With MACE-MPA-0 (machine-learned potential), we obtain for rhombohedral Pb2HfTiO6 (R3m, no. 160) (remark: doubtful: the cell is unstable against strain in DFT) an elastic modulus C11 of 151.4 GPa, an elastic modulus C12 of 177.7 GPa, an elastic modulus C13 of 64.28 GPa, an elastic modulus C33 of 197.5 GPa and an elastic modulus C44 of -190.5 GPa.

Calculations on tetragonal ordered Ca0.5Sr0.5O (P4/mmm, no. 123) with GGA-PBE (remark: doubtful: the cell is unstable against strain in DFT) yield an elastic modulus C11 of 221.3 GPa, an elastic modulus C12 of 90.13 GPa, an elastic modulus C13 of -23.28 GPa, an elastic modulus C33 of 120.8 GPa and an elastic modulus C44 of -25.02 GPa.

Calculations on MgCd2Cu3O6 (P3m1) with MACE-MPA-0 (machine-learned potential) yield an elastic modulus C11 of 116.9 GPa, an elastic modulus C12 of 123.5 GPa, an elastic modulus C13 of 81.84 GPa, an elastic modulus C33 of 153.8 GPa and an elastic modulus C44 of 13.05 GPa.

Calculations on trigonal InBN2 (P3m1, no. 156) with PET-OMAD-S (machine-learned potential) yield an elastic modulus C11 of 97.76 GPa, an elastic modulus C12 of 248.5 GPa, an elastic modulus C13 of 110.1 GPa, an elastic modulus C33 of 547.2 GPa and an elastic modulus C44 of 62.77 GPa.